First-principles data

At the DFT-PBE level, trigonal GeSi5C6 (P3m1) (4 GPa) shows a volumetric strain of -1.856 %.
According to DFT-PBE, TaNb5N6 (P-6m2) (at 5 GPa) has a volumetric strain of -1.504 %.
According to DFT-r2SCAN, tetragonal SrAl2ZrO6 (P4/mmm) (2 GPa) has a volumetric strain of -0.915 %.
At the rev-vdW-DF2 level, rhombohedral GeBi2Te4 (R-3m) (3 GPa) shows a volumetric strain of -6.503 %.
According to DFT-PBEsol, hexagonal Co3NiCu3Zn (P-6m2) (6 GPa) has a volumetric strain of -2.854 %.
According to DFT-PBEsol, YNbO4 (P-4m2) (at 6 GPa) has a volumetric strain of -3.085 %.
According to DFT-PBEsol, tetragonal GeBi2S2Te2 (I-4m2) (8 GPa) has a volumetric strain of -11.50 %.
According to DFT-PBE, tetragonal InPS4 (I-4) (3 GPa) has a volumetric strain of -11.89 %.